β-Si3N4 in P63/m, hexagonal, carbon dopant on a silicon site neighboring a silicon vacancy, charge 0, spin 1, about C1 symmetry, nucleus: N with 1 N at 1.37 Å and 2 Si at 1.84 to 1.85 Å, 3.12 Å from the atom with the most spin; r2SCAN on HSE06 geometries (remark: the ground state is unsure; in a test radical the isotropic part was over 25% off the all-electron value); a_iso(¹⁴N) 23.2 MHz; ¹⁴N anisotropic hyperfine constant b (A∥ = a + 2b) 12.7 MHz